## tetragonal BaAgPO$_4$ (I$\bar{4}$, no. 82)
mBJ results
median of the energy distribution of optical transitions: 13.57 eV

## orthorhombic CdMg$_3$S$_4$ (Pmm2, no. 25)
HSE06+BSE results
median of the energy distribution of optical transitions: 6.045 eV

## monoclinic Hg$_2$Zn$_2$S$_3$Te (Cm, no. 8)
DFT (PBEsol) results
median of the energy distribution of optical transitions: 3.454 eV

## rhombohedral CaBi$_2$TiO$_6$ (R3, no. 146)
DFT (r2SCAN) results
median of the energy distribution of optical transitions: 6.220 eV

## 18R-ZnS (R3m, no. 160)
B1WC results
median of the energy distribution of optical transitions: 7.465 eV

## orthorhombic CsAlSe$_2$ (Immm, no. 71), at p = 8 GPa
DFT (LDA) results
median of the energy distribution of optical transitions: 6.059 eV

## triclinic BaNa$_2$SiS$_3$Se (P1, no. 1)
DFT (r2SCAN) results
median of the energy distribution of optical transitions: 6.931 eV

## rhombohedral C$_5$N$_4$ (R3c, no. 161)
r2SCAN+rVV10 results
median of the energy distribution of optical transitions: 8.557 eV

## tetragonal Pb$_2$ZnWO$_6$ (I4/m, no. 87)
GAM results
median of the energy distribution of optical transitions: 5.217 eV

## rhombohedral LuBiC$_3$N$_6$ (R3, no. 146)
mTASK results
median of the energy distribution of optical transitions: 7.239 eV

## trigonal CaSn$_2$S$_3$ (P$\bar{3}$m1, no. 164), at p = 3 GPa
DFT (PBEsol) results
median of the energy distribution of optical transitions: 3.141 eV

## cubic GeF$_4$ (I$\bar{4}$3m, no. 217), at p = 3 GPa
rev-vdW-DF2 results
median of the energy distribution of optical transitions: 12.78 eV